DFT results

| Compound | Symmetry | System | Functional | Remark | Result |
|---|---|---|---|---|---|
| (001) orthorhombic Fe2CuGe2 surface | Pmma, No. 51 | outermost layer Fe, subsurface Ge | r²SCAN | - | work function 4.41 eV |
| (100) orthorhombic CsP7 surface | Pbcm, No. 57 | outermost layer P, subsurface 2 P | r2SCAN+rVV10 | - | isotropic part of the surface stress tensor (positive for tension) 0.2 N/m |
| Mg2CdS3 | Fdd2 | Cd on S's site, site 16b at 0.0 0.25 0.37 | r2SCAN with HSE06 band edges | further charges may be stable | unpaired electron count at charge +2 0.00; unpaired electron count at charge +1 1; unpaired electron count at charge 0 0.00 |
| cubic U4Tc7Si6 | Im-3m, No. 229 | - | r²SCAN | - | formation energy per atom -0.60 eV/atom |
| tetragonal Cd3BeTe4 | I-42m, No. 121 | Dy on the Cd site, Wyck. 2a, frac. coords. 0 0 0, most defect-favoring growth limit | r2SCAN+rVV10 with HSE06 band edges | further charges may be stable | defect formation energy with E_F halfway between the VBM and CBM 1.26 eV |
| Bi2Si3O9 | P63/m | As on Si's site, in the growth that favours it most | r2SCAN with HSE06 band edges | - | formation energy E_f of the defect with charge +1 for a Fermi level at the top of the valence band -1.67 eV; formation energy E_f of the defect with charge 0 for a Fermi level at the top of the valence band 1.87 eV; formation energy E_f of the defect with charge -1 for a Fermi level at the top of the valence band 4.51 eV |
| Cu2ZnSiSe0.417S3.583 | Pmn2_1, No. 31 | random alloy | HSE06 | - | theoretical E_g^SOC 2.55 eV; theoretical band gap bowing parameter 0.10 eV |
| (101) tetragonal ScGeO surface | P4/nmm, No. 129 | outermost layer GeO, subsurface Sc | r²SCAN | - | displacement of surface germanium atoms away from the middle of the slab -0.02 Å; displacement of surface oxygen atoms away from the middle of the slab -0.02 Å |
| scheelite ZrGeO4 | - | neutral O-site vacancy, O-rich conditions | r²SCAN | - | formation energy without structural relaxation 5.26 eV; change in net magnetisation 0.0 μB |
| (101) tetragonal YPt5Al2 surface | I4/mmm, No. 139 | outermost layer Pt, subsurface Al, Pt and Y | r²SCAN | - | work function 4.54 eV |
| (010) orthorhombic BaSi2 surface | Pnma, No. 62 | outermost layer Si, subsurface Ba2Si2, from the bulk band edges | r²SCAN | - | VBM depth below vacuum 3.96 eV |
| tetragonal Cu2MgO4 | I4_1/a, No. 88 | O self-interstitial | r2SCAN with HSE06 band edges | - | unpaired electron count at charge +2 0.00; unpaired electron count at charge +1 1; unpaired electron count at charge 0 0.00 |
| zinc-blende ZnTe | - | Te-on-Zn antisite defect, in the growth regime where the defect forms most readily | r2SCAN+rVV10 with HSE06 band edges | - | formation energy E_f of the defect with charge +2 for a Fermi level at the top of the valence band 1.08 eV; formation energy E_f of the defect with charge +1 for a Fermi level at the top of the valence band 1.19 eV; formation energy E_f of the defect with charge 0 for a Fermi level at the top of the valence band 1.85 eV; formation energy E_f of the defect with charge -1 for a Fermi level at the top of the valence band 3.07 eV; formation energy E_f of the defect with charge -2 for a Fermi level at the top of the valence band 4.55 eV |
| monoclinic HfO2 | - | complex formed by an interstitial F atom and Nb on the Hf site | PBE0 | Nb_Hf–F_i can rearrange into a lower defect | (1+/0) level relative to the valence band maximum 1.40 eV; (0/1-) level relative to the valence band maximum 4.33 eV; (1-/2-) level relative to the valence band maximum 5.05 eV |
| (101) tetragonal La5Cu4AuAl15 surface | I4mm, No. 107 | outermost layer Al, subsurface Au and, on the other side, outermost layer La, subsurface Al, Al, Cu, Al, La, Al, Al, Cu, Al, La, Al, Al, Cu, Al, La, Al, Al and Cu | r²SCAN | - | average surface energy 1.39 J m-2; mean tensile surface stress averaged over in-plane directions 1.3 N/m |
| tetragonal ordered InAs0.5P0.5 | P-4m2, No. 115 | interstitial H atom, in the growth regime where the defect forms most readily | r2SCAN+rVV10 with HSE06 band edges | - | defect formation energy with E_F halfway between the VBM and CBM 1.36 eV |